r2SCAN+rVV10 run on α-In2Se3/α-In2Se3 bilayer (top layer fourfold side down, bottom layer fourfold side up) undergoing interlayer translation from AcBbA BcCaB to AcBbA CaAbC, stacking listed bottom to top, anions in uppercase (remark: not checked against measurements) finished: magnitude of the electrostatic potential step across a lone α-In2Se3 layer on this lattice = 1.364 V, 2D stiffness coefficient C11 of a single layer = 75.8 N/m, 2D stiffness coefficient C12 of a single layer = 30.2 N/m